DFT results

PBEsol predicts that VMoSi2 (Pmmm) has a formation energy of -0.3 eV/atom. PBEsol gives monoclinic AsB2In2P3 (Pm) a formation energy of 0.2 eV/atom. LDA predicts that orthorhombic Al3RhTi2 (Pmm2) (remark: doubtful: it includes the strain energy of another functional's geometry) has a formation energy of -0.6 eV/atom. PBEsol gives hexagonal BiCd2Cl (P-6m2) a formation energy of -0.2 eV/atom.